At the DFT-r2SCAN level, SrIn3 (space group Pm-3m, cubic) (remark: doubtful) shows an electronic DOS in a window of about ±0.2 eV centered on the Fermi energy of 0.498 states/eV per atom and an average electron speed at the Fermi level of 8.386 10⁵ m/s.